First-principles data

According to PET-OMAD-S (machine-learned potential), Al2TeSe4 [I4/m] (remark: without LO-TO splitting) has a maximum zone-center phonon frequency (no LO-TO splitting) of 396 1/cm.
At the MACE-MPA-0+D3(BJ) (machine-learned potential) level, tetragonal SiGe₃S₈ [I-42m] shows a Voigt–Reuss–Hill shear modulus of 11.52 GPa, an aggregate Young's modulus Y (VRH) of 29.12 GPa, a maximum zone-centre vibrational frequency of the computational cell of 516.6 1/cm, an enthalpy of mixing ΔH_mix from the P42/nmc end members GeS₂ and SiS₂ of -4.073 meV atom⁻¹ and an isotropic Poisson ratio (VRH) of 0.264.
At the MS0 level, rhombohedral Al₈PAs₃Sb₄ [R3m] (remark: doubtful: it includes the strain energy of another functional's geometry) shows a heat of formation of -0.42 eV atom⁻¹.
According to DFT (PBEsol), tetragonal Hf₃Ru₂Co [P4/mmm] has a c33 of 342.7 GPa, a c44 of 71.35 GPa, an isotropic Poisson ratio (VRH) of 0.310, a longitudinal wave velocity of the polycrystalline aggregate of 4.798 km/s, a shear sound speed (polycrystalline) of 2.515 km/s and an elastic-constant Debye temperature T_D of 332.1 K.
At the AM05 level, hexagonal Nb₄Ag₃ [P6/mmm] shows a DOS near E_F (about ±0.2 eV) of 0.996 states/eV per atom.
According to HSE06 hybrid DFT, YNiB2 [Amm2] has a DOS near E_F (about ±0.4 eV) of 0.354 states/eV per atom, a Voigt–Reuss–Hill shear modulus of 63.92 GPa, an aggregate Young's modulus Y (VRH) of 165.6 GPa, a maximum zone-centre vibrational frequency of the computational cell of 1052 1/cm, an isotropic Poisson ratio (VRH) of 0.295 and a longitudinal wave velocity of the polycrystalline aggregate of 6.517 km/s.
According to r2SCAN meta-GGA, Cd3HgS3Se [Pm] has a directional harmonic mean hole mass ⟨1/m_h*⟩⁻¹ of 0.266 mₑ.
At the DFT (PBEsol) level, monoclinic HgPb₂Sn₃Te₆ [C2/m] shows a volume of 31.2 Å³/atom.
According to r2SCAN meta-GGA, trigonal LaZrPO₆ [P312] has a heat of formation of -3.07 eV atom⁻¹.
According to r2SCAN meta-GGA, cubic Au₃NbTe₄ [P-43m] has a directional harmonic mean hole mass ⟨1/m_h*⟩⁻¹ of 0.305 mₑ.
At the r2SCAN meta-GGA level, cubic RuAgZnSn [F-43m] (lattice parameters set to RuRhZnSn values) shows a DOS near E_F (about ±0.2 eV) of 0.483 states/eV per atom and a ⟨v_F⟩ of 6.501 10⁵ m/s.
According to HSE06 hybrid DFT, orthorhombic Pd₂Pt₃Ag₄ [Fmm2] has a calculated energy gap of 0.00 eV.
According to PET-MAD-S 1.6+D3(BJ) (machine-learned potential), rhombohedral BaSr₂Ca₃As₆ [R32] has a volume of 29.1 Å³/atom.
According to vdW-DF2, Sr2ScNbO6 [Fm-3m] has a calculated energy gap of 2.72 eV.
According to LAK, Sc2O [P-3m1] has a volume of 16.1 Å³/atom.
At the rVV10 level, Nb3GaC2 [P63/mmc] shows a DOS near E_F (about ±0.4 eV) of 0.323 states/eV per atom.